gaseous CoOCl2 (name: dichlorooxocobalt) was studied in r2SCAN-D4//ωB97X-D3(BJ), where its sextet–quartet electronic energy gap, E(sextet) − E(quartet) equals 0.60 eV.
CO adsorbed on Co/Si-terminated CoSi(100) (1.17 nm² of surface per periodic cell) was studied in RPBE//rev-vdW-DF2 (remark: not checked against measurements; at best metastable in rev-vdW-DF2; a forced packing, past saturation), where its mean energy of adsorption per adsorbed species at 14.5 nm⁻² (more negative = stronger binding, zero = unbound) equals -0.11 eV.